Crystal, Symmetry, System, Method, Remark, Result, experiment
Al4As2PSb, No. 121, "Ga(Al), site fraction 1/16", DFT-r2SCAN, -, lattice parameter along the a axis 5.758 Å; lattice constant c 11.45 Å; avg. dopant–NN distance (4 neighbors) 2.491 Å; ΔV_atom/V_atom -0.061 %, -
HfMn8Ta3, No. 156, "Co(Mn) (site 4 of 4), Co doping level: 12.5%", DFT-r2SCAN, "doubtful: the cells may be in different spin or electronic states, so their differences needn't come from the stated change", lattice parameter along the a axis 4.882 Å; lattice constant c 7.979 Å; avg. dopant–NN distance (6 neighbors) 2.438 Å; ΔV_atom/V_atom -3.247 %, -
AsIn4N2P, No. 1, "O(N) (site 1 of 2), site fraction 1/8", DFT-r2SCAN, -, lattice parameter along the a axis 3.885 Å; lattice constant b 6.888 Å; lattice constant c 6.779 Å; ΔV_atom/V_atom 2.121 %, -
YbAu4, C2/m, -, DFT-r2SCAN, -, lattice parameter along the a axis 9.443 Å; lattice constant b 4.274 Å; lattice constant c 6.678 Å, -
LiC2HO2, No. 2, "N(C) (next to 1 H), site fraction 1/12", DFT-PBEsol, -, lattice parameter along the a axis 3.270 Å; lattice constant b 4.944 Å; lattice constant c 7.544 Å; average distance from the impurity site to its closest neighbour 1.026 Å; ΔV_atom/V_atom 0.053 %, -
ScIr6Si4, P-6m2, -, DFT-r2SCAN, -, lattice parameter along the a axis 6.989 Å; lattice constant c 3.759 Å, -
NbPd2, No. 71, "W(Nb), W doping level: 11.1%", DFT-r2SCAN, -, lattice parameter along the a axis 2.821 Å; lattice constant b 3.929 Å; lattice constant c 8.386 Å; avg. dopant–NN distance (12 neighbors) 2.779 Å; ΔV_atom/V_atom -0.568 %, -
ordered MoSe1.5Te0.5, No. 12, -, HSE06+D3, -, lattice parameter along the a axis 27.40 Å; lattice constant b 3.318 Å; lattice constant c 5.735 Å; ρ_calc 7.227 g/cm3; mean nearest-neighbour distance 2.536 Å; conventional-cell β 101.2 degrees, -
NiRh4Sb3Sr2, No. 115, -, DFT-r2SCAN, -, lattice parameter along the a axis 4.410 Å; lattice constant c 10.69 Å, -
CrHfTa, No. 74, -, DFT-r2SCAN, -, lattice parameter along the a axis 5.002 Å; lattice constant b 5.695 Å; lattice constant c 7.192 Å; ρ_calc 13.34 g/cm3; mean nearest-neighbour distance 2.686 Å; average distance between Hf and its 12 nearest neighbours 2.860 Å, -
tin(IV) selenide (SnSe2), -, ultrathin sheet, DFT-r2SCAN, -, lattice parameter along the a axis 3.835 Å; thickness between the outermost atoms 3.147 Å, -
GaPd4SnZn2, No. 123, "Ni(Zn) (14-fold site), site fraction 1/8", DFT-r2SCAN, -, lattice parameter along the a axis 4.246 Å; lattice constant c 6.639 Å; avg. dopant–NN distance (14 neighbors) 2.907 Å; ΔV_atom/V_atom -0.605 %, -
calcium magnesium nitride (CaMg2N2), No. 164, "Si(N), site fraction 1/12", DFT-r2SCAN, -, lattice parameter along the a axis 3.589 Å; lattice constant c 6.251 Å; avg. dopant–NN distance (4 neighbors) 2.534 Å; ΔV_atom/V_atom 6.621 %, -
Ag4Pd5Pt, No. 123, "Au(Pd) (site 1 of 3), site fraction 1/20", DFT-r2SCAN, -, lattice parameter along the a axis 2.799 Å; lattice constant c 20.25 Å; avg. dopant–NN distance (12 neighbors) 2.843 Å; ΔV_atom/V_atom 0.415 %, -
InGa3Al4As8, Cm, -, DFT-r2SCAN, -, lattice parameter along the a axis 7.011 Å; lattice constant b 4.048 Å; lattice constant c 26.58 Å, -
strontium oxychloride (Sr4OCl6), No. 186, -, DFT-HSE06, -, lattice parameter along the a axis 9.510 Å; lattice constant c 7.262 Å, "a = 9.44, c = 7.18 Å (hexagonal, X-ray diffraction)"
MgO3Zn2, No. 139, "Al(Zn), Al doping level: 10%", DFT-r2SCAN, -, lattice parameter along the a axis 3.016 Å; lattice constant c 12.76 Å; avg. dopant–NN distance (6 neighbors) 1.960 Å; ΔV_atom/V_atom 0.859 %, -
Cu2O4SnZn, No. 25, "Mg(Cu) (site 1 of 2), site fraction 1/8", r²SCAN+D3(BJ), "doubtful: the cells may differ in a second way, such as a distortion that only some of them made, so their differences needn't come from the stated change", lattice parameter along the a axis 5.266 Å; lattice constant b 10.86 Å; lattice constant c 4.044 Å; ΔV_atom/V_atom -4.154 %, -
C7Ta4V3, No. 166, "P(C) (site 4 of 4), P doping level: 14.3%", DFT-r2SCAN, -, lattice parameter along the a axis 3.104 Å; lattice constant c 54.89 Å; avg. dopant–NN distance (6 neighbors) 2.566 Å; ΔV_atom/V_atom 6.657 %, -
ordered In0.25Ga0.75Se, No. 25, "Sb(Se) (site 2 of 4), site fraction 1/16", r²SCAN+D3(BJ), -, lattice parameter along the a axis 3.845 Å; lattice constant b 16.30 Å; lattice constant c 6.649 Å; avg. dopant–NN distance (3 neighbors) 2.673 Å; ΔV_atom/V_atom 0.605 %, -
RuV5W4, -, "slab cut parallel to the (101) plane, slab thickness ca. 9 Å, Miller indices {510} referred to the underlying cubic lattice", DFT-PBEsol, -, lattice parameter along the a axis 3.030 Å; lattice constant b 15.51 Å; mean nearest-neighbour distance 2.538 Å; thickness between the outermost atoms 7.966 Å, -
Cu2Ir7LaY2, No. 12, "Lu(Y), site fraction 1/6", DFT-r2SCAN, -, lattice parameter along the a axis 9.223 Å; lattice constant b 5.325 Å; lattice constant c 8.963 Å; avg. dopant–NN distance (16 neighbors) 3.156 Å; ΔV_atom/V_atom -0.248 %, -
NiAs-type titanium monoselenide, -, "Re(Ti), site fraction 1/18", DFT-r2SCAN, -, lattice parameter along the a axis 3.429 Å; lattice constant c 6.710 Å; avg. dopant–NN distance (6 neighbors) 2.597 Å; ΔV_atom/V_atom -0.411 %, -
Rh2Sn4Zn, No. 166, -, DFT-r2SCAN, -, lattice parameter along the a axis 4.334 Å; lattice constant c 26.84 Å; ρ_calc 8.509 g/cm3; mean nearest-neighbour distance 2.648 Å; shortest interatomic distance 2.565 Å, -
SiSe2, P21/c, -, r²SCAN+rVV10, -, lattice parameter along the a axis 6.295 Å; lattice constant b 17.03 Å; lattice constant c 6.168 Å; conventional-cell β 100.2 degrees, -
Cs2MgCrH6, P-3m1, -, DFT-r2SCAN, -, lattice parameter along the a axis 6.356 Å; lattice constant c 5.008 Å, -
YNi2CuGa4, R-3m, -, DFT-r2SCAN, -, lattice parameter along the a axis 4.064 Å; lattice constant c 25.66 Å; ρ_calc 7.450 g/cm3; mean nearest-neighbour distance 2.527 Å; shortest interatomic distance 2.457 Å, -
CuSn4Ti, No. 124, "Nb(Ti), site fraction 1/4", DFT-r2SCAN, -, lattice parameter along the a axis 6.843 Å; lattice constant c 5.421 Å; avg. dopant–NN distance (10 neighbors) 2.881 Å; ΔV_atom/V_atom 0.388 %, -
Al3Ni2Ru3Ti2, No. 99, "Pd(Ni) (next to 4 Al, 4 Ni, 2 Ru and 4 Ti), site fraction 1/8", DFT-r2SCAN, -, lattice parameter along the a axis 3.034 Å; lattice constant c 14.55 Å; avg. dopant–NN distance (14 neighbors) 2.790 Å; ΔV_atom/V_atom 0.843 %, -
AlInMg, No. 129, -, DFT-r2SCAN, -, lattice parameter along the a axis 3.094 Å; lattice constant c 13.11 Å; ρ_calc 4.396 g/cm3; mean nearest-neighbour distance 2.973 Å; shortest interatomic distance 2.840 Å, -
GeHf2, No. 140, "La(Hf), site fraction 1/16", DFT-r2SCAN, -, lattice parameter along the a axis 6.654 Å; lattice constant c 5.344 Å; avg. dopant–NN distance (15 neighbors) 3.283 Å; ΔV_atom/V_atom 2.706 %, -
AgGa6, No. 123, "Al(Ga) (12-fold site), site fraction 1/24", DFT-r2SCAN, -, lattice parameter along the a axis 3.977 Å; lattice constant c 8.054 Å; avg. dopant–NN distance (12 neighbors) 2.860 Å; ΔV_atom/V_atom -0.290 %, -